Compound; Space group; Theory; ΔH_f [eV per atom]
hafnium indium nitride Hf₄InN; P2/m, No. 10; DFT (r2SCAN); -0.74
Cd₃TeSe₂; Fdd2, No. 43; r2SCAN+rVV10; -0.65